DFT results

aqueous [IrCl(H2O)5]²⁺, octahedral, singlet; ωB97M-V/SMD//B3LYP-D4 with no outer waters (remark: a structure keeps a stray imaginary mode); Wiberg bond index (WBI) between Ir and Cl: 0.58; lowest Ir–O(H2O) WBI: 0.30; max Wiberg BO for Ir–aqua bonds: 0.39
aqueous [IrCl2(H2O)4]²⁺, octahedral, doublet; ωB97M-V/SMD//B3LYP-D4 with no outer waters; Wiberg bond index (WBI) between Ir and Cl: 0.81; lowest Ir–O(H2O) WBI: 0.34; max Wiberg BO for Ir–aqua bonds: 0.41